{"compound": "rhombohedral Ni5AuSn6", "space_group": "R-3, rhombohedral", "method": "LDA", "volume [Å³ per atom]": 17.3}
{"compound": "rhombohedral ordered Mg0.4Zn0.6S0.2Se0.8", "space_group": "R3m, rhombohedral", "method": "HSE06", "computed smallest direct gap [eV]": 2.639}
{"compound": "tetragonal ordered Co2NiAl0.5In2.5", "space_group": "I4/mmm, tetragonal", "method": "PET-OMat-S (machine-learned potential)", "elastic Debye temperature [K]": 287.2}
{"compound": "orthorhombic La2CuPtAu2Ge4", "space_group": "C222, orthorhombic", "method": "vdW-DF-C09", "density of states within about 0.4 eV of the Fermi level [states/eV per atom]": 0.346}
{"compound": "trigonal CaMn2P2", "space_group": "P-3m1, trigonal", "system": "-0.75% strain applied along the [0001] axis", "method": "PBEsol+DMFT", "largest lasting moment of a d shell in the paramagnet [μB]": 2.911, "largest instantaneous moment of a d shell [μB]": 3.233}
{"compound": "HgZnSn2Sb4", "space_group": "I-4", "system": "at 4.5 GPa", "method": "GAM", "volume [Å³ per atom]": 32.7}
{"compound": "Sc3S2", "space_group": "R-3m", "system": "+4.5% shear strain between [11-20] and [0001]", "method": "r²SCAN", "lowest optical phonon at the zone centre (negative if imaginary) [cm⁻¹]": 121.3}
{"compound": "rocksaline MgMoN2", "system": "biaxial ε_∥ = +1.5%, (10-10) plane", "method": "vdW-DF3-opt1", "lowest optical phonon at the zone centre (negative if imaginary) [cm⁻¹]": 113.3}
{"compound": "monoclinic Sc4Ga3Si5", "space_group": "Cm, monoclinic", "method": "r²SCAN", "remark": "doubtful", "energy of mixing from ScSi2 and ScGa2 in the Cmcm structure [meV/atom]": 37.13}
{"compound": "rhombohedral CsInCl3", "space_group": "R-3, rhombohedral", "method": "MS0", "formation energy [eV per atom]": -1.57}
{"compound": "rhombohedral HgAl4Sb4S", "space_group": "R3m, rhombohedral", "method": "PET-OMat-S (machine-learned potential)", "lowest optical phonon at the zone centre (negative if imaginary) [cm⁻¹]": 22.09}
{"compound": "tetragonal TiPd6In", "space_group": "P4/mmm, tetragonal", "method": "PET-OMat-S (machine-learned potential)", "elastic constant C44 [GPa]": 79.27, "Poisson's ratio (Hill average)": 0.328, "longitudinal speed of sound in a polycrystal [km/s]": 4.708, "transverse speed of sound in a polycrystal [km/s]": 2.382, "elastic Debye temperature [K]": 317.1}
{"compound": "hexagonal SrAuSi", "space_group": "P63/mmc, hexagonal", "method": "PBEsol", "bulk modulus [GPa]": 69}
{"compound": "orthorhombic Ba2Sr3Pd", "space_group": "Immm, orthorhombic", "method": "HSE06", "computed band gap [eV]": 0.00}
{"compound": "orthorhombic ordered LaZn0.5Hg2.5Si", "space_group": "Amm2, orthorhombic", "method": "AM05", "remark": "doubtful: it includes the strain energy of another functional's geometry", "formation energy [eV per atom]": -0.36}
{"compound": "MgPtPd2", "space_group": "P4/mmm", "system": "+2% biaxial strain in the (001) plane", "method": "PET-OMat-S (machine-learned potential)", "energy relative to the unstrained cell [meV/atom]": 3.016, "mean in-plane stress, positive in tension [GPa]": 1.792}
{"compound": "rhombohedral Au2SrSnCl6", "space_group": "R-3, rhombohedral", "method": "rev-vdW-DF2", "computed band gap [eV]": 2.20}
{"compound": "CuGeNO", "space_group": "Pmmn", "method": "r²SCAN", "remark": "doubtful", "hole mass (harmonic mean over directions) [m_e]": 3.026}
{"compound": "hexagonal Zr3C2As", "space_group": "P63/mmc, hexagonal", "method": "PET-OMat-S (machine-learned potential)", "remark": "without LO-TO splitting", "highest zone-center phonon [cm⁻¹]": 560}
{"compound": "monoclinic SnGe2S6", "space_group": "C2/c, monoclinic", "method": "r²SCAN", "lowest optical phonon at the zone centre (negative if imaginary) [cm⁻¹]": 40.71, "mean electronic relative permittivity": 5.518, "long-wavelength refractive index (mean over directions)": 2.349}
{"compound": "rhombohedral CdInAsS", "space_group": "R3m, rhombohedral", "system": "-1.5% strain applied along the [0001] axis", "method": "HSE06", "lattice constant a [Å]": 4.269, "lattice constant c [Å]": 20.44, "density [g/cm³]": 5.161, "mean distance to the nearest neighbour [Å]": 2.563, "shortest distance from As to its first shell of neighbours [Å]": 2.600, "longest distance from As to its first shell of neighbours [Å]": 2.616}
{"compound": "CsCuC2", "space_group": "P42/mmc", "system": "+1.5% uniaxial strain along [110], other dimensions held", "method": "HSE06", "computed band gap [eV]": 2.92}
{"compound": "trigonal Ga3NPAs", "space_group": "P3m1, trigonal", "system": "at a pressure of 10 GPa", "method": "r²SCAN", "density of states within about 0.2 eV of the Fermi level [states/eV per atom]": 0.061}
{"compound": "orthorhombic Al4ZrSiO10", "space_group": "Amm2, orthorhombic", "method": "PBEsol", "hole mass (harmonic mean over directions) [m_e]": 1.285, "shear modulus (Hill average) [GPa]": 90.81, "Young's modulus (Hill average) [GPa]": 235.5, "highest zone-centre vibration of the computed cell [cm⁻¹]": 908.4, "energy of mixing from Al2SiO5 and Al2ZrO5 in the Cmcm structure [meV/atom]": 21.15, "Poisson's ratio (Hill average)": 0.297}
{"compound": "Ir2In2B", "space_group": "Immm", "method": "PBEsol", "remark": "without LO-TO splitting", "highest zone-center phonon [cm⁻¹]": 626}
{"compound": "chalcopyrite ZnGeSb2", "system": "biaxial ε_∥ = -3%, (001) plane", "method": "PET-OMAD-S (machine-learned potential)", "volume [Å³ per atom]": 27.3}
{"compound": "rhombohedral ZnIn2SnO6", "space_group": "R-3, rhombohedral", "method": "vdW-DF", "remark": "doubtful: it includes the strain energy of another functional's geometry", "formation energy [eV per atom]": -1.47}
{"compound": "La2Au4Zn3Cd", "space_group": "C222", "method": "MACE-MPA-0 (machine-learned potential)", "formation energy [eV per atom]": -0.55}
{"compound": "Co6In2CN", "space_group": "Fm-3m", "method": "HSE12s", "magnetic moment [μB per atom]": 0.88}
{"compound": "rhombohedral Sc2Se3", "space_group": "R-3m, rhombohedral", "method": "optPBE-vdW", "bulk modulus [GPa]": 31}
{"compound": "rhombohedral SrAlInSnO6", "space_group": "R3, rhombohedral", "method": "SOGGA", "remark": "doubtful: it includes the strain energy of another functional's geometry", "formation energy [eV per atom]": -2.26}
{"compound": "NbTiSi4", "space_group": "Amm2", "method": "r²SCAN", "density of states within about 0.2 eV of the Fermi level [states/eV per atom]": 0.395, "Drude plasma energy (mean over directions) [eV]": 3.957, "resistivity times mean free path, ρλ (mean over directions) [10⁻¹⁶ Ω m²]": 15.52}